cubic perovskite SrSiO₃, under biaxial strain of -1% in the (001) plane | DFT-HSE06 | CBM effective mass: 0.34 m0
ZnH₁₂TeO₉ (R3), at 3 GPa | DFT-PBEsol | CBM effective mass: 1.63 m0
CdGeO₃ (R3̄c), at 20 GPa | DFT (LDA) | CBM effective mass: 0.22 m0
CH7Ga3O (P-1) | rVV10 (remark: doubtful) | CBM effective mass: 1.27 m0
CrNa₃Br₆ (P3̄1c) | DFT-r2SCAN | CBM effective mass: 4.97 m0
La4Ti3O12 (R-3) | DFT-r2SCAN (remark: doubtful) | CBM effective mass: 1.79 m0
WSe₂ (P6̄m2), at 4 GPa | GFN1-xTB (tight binding) | CBM effective mass: 0.55 m0
Hf3SnS5Se3 (P3m1) | DFT (LDA) | CBM effective mass: 0.49 m0
ScSb₃Se₄Te₂ (Cm), uniaxial strain ∥ [010]: -2% | r²SCAN+D3(BJ) | CBM effective mass: 0.32 m0
C₂₂H₁₀Cl₄N₂ (P1̄), at 2 GPa | HSE06+D3(BJ) | CBM effective mass: 1.50 m0
Zn₃Se₂Te (I4̄m2), uniaxial strain ∥ [100]: +3% | LAK | CBM effective mass: 0.13 m0
C₆H₁₈Cr₂N₁₂ (R3̄), at 2 GPa | DFT (LDA) (remark: doubtful) | CBM effective mass: 4.20 m0
BiGaIr₂Nb₂ (I4̄2d) | DFT-PBEsol (remark: doubtful) | CBM effective mass: 0.24 m0
TaAlBa₂O₆ (Fm3̄m) | DFT-PBEsol | CBM effective mass: 0.84 m0
CdPbF₄ (P4/mmm), at 10 GPa | mBEEF | CBM effective mass: 0.48 m0
NbAlBa₂O₆ (Fm3̄m) | DFT-r2SCAN (remark: doubtful) | CBM effective mass: 1.01 m0
NbTlBa₂O₆ (Fm3̄m) | DFT-r2SCAN | CBM effective mass: 0.33 m0
3R-Lu₂CCl₂, uniaxial strain ∥ [11̄00]: -2% | DFT-r2SCAN (remark: doubtful) | CBM effective mass: 0.47 m0
BaSe (Pm3̄m) | DFT-r2SCAN | CBM effective mass: 0.36 m0
Ne (Fm-3m) | DFT (LDA) | CBM effective mass: 0.72 m0; vs measured: Ne (solid, Fm-3m): electron mass 0.5 m_e (from Wannier series of Xe impurity, impurity exciton spectra)
MgZnSe2 (P3m1), +4.5% uniaxial strain along [0001], other dimensions held | DFT-PBEsol | CBM effective mass: 0.12 m0
Mn3FeGe2F12 (C2) | LDA+U | CBM effective mass: 1.43 m0
Ag₂SrC₂O₆ (P3̄) | DFT-r2SCAN | CBM effective mass: 0.65 m0
LiBSe2 (I-42d), -1.5% uniaxial strain along [001] | DFT-PBEsol | CBM effective mass: 0.39 m0
CdS (R3m), uniaxial strain ∥ [11̄00]: +1.5% | DFT-r2SCAN | CBM effective mass: 0.15 m0; vs measured: unstrained CdS (P63mc): electron mass 0.21 m_e (average weighted mass)
Zn2CdMg4STe6 (Cm) | DFT-PBEsol | CBM effective mass: 0.15 m0
Zn₂GeSiP₄ (I4̄) | DFT-HSE06 | CBM effective mass: 0.55 m0
Al2GaPAs2 (Imm2) | r²SCAN+D4 (remark: doubtful: the differences between the cells may be largely numerical noise or rounding) | CBM effective mass: 0.33 m0
GeH3BCl5AsSi (P21/m), at 1 GPa | r²SCAN-L | CBM effective mass: 2.13 m0
KSbF₄ (C2) | mBJ (remark: doubtful) | CBM effective mass: 1.72 m0
GaAl6BN8 (P3m1), on the lattice of InAl6BN8 | SCAN | CBM effective mass: 0.31 m0
InKS₂ (C2) | mBEEF | CBM effective mass: 0.41 m0